Compound, Symmetry, Functional, Result
ThPdSn, F4̄3m, r2SCAN+rVV10, bulk modulus K 109 GPa
LiSr₂BrO₆, Fm3̄m, r²SCAN, calculated energy gap 1.48 eV